r²SCAN+D3(BJ)-ATM predicts that SrCaTi2O6 [I-42m] (biaxially strained by -1.2% in the (001) plane) (remark: without LO-TO splitting) has an ω_max(Γ) of 850 cm⁻¹.
PBEsol predicts that Cu4TiS4 [I-42m] (biaxially strained by -4.5% in the (001) plane) has a theoretical VBM–CBM gap of 1.36 eV.